* gas-phase reaction Y(NEt2)3 + NH3 → Y(NH2)(NEt2)2 + HNEt2: ωB97M-V//PBE0-D3(BJ) (remark: not checked against measurements) reaction enthalpy ΔH_r at T = 298 K 9.5 kJ mol⁻¹, Gibbs free energy of reaction at 298 K and 1 bar -11 kJ mol⁻¹, Gibbs free energy of reaction at 500 K and 1 bar -26 kJ mol⁻¹, Gibbs free energy of reaction at 700 K and 1 bar -41 kJ mol⁻¹
* SiHCl* → SiH* + Cl* on the Si-terminated NiSi2(111) surface: r2SCAN+rVV10//rev-vdW-DF2 (remark: the same calculation in rev-vdW-DF2 missed its lab check) activation energy from the adsorbed reactant 0.29 eV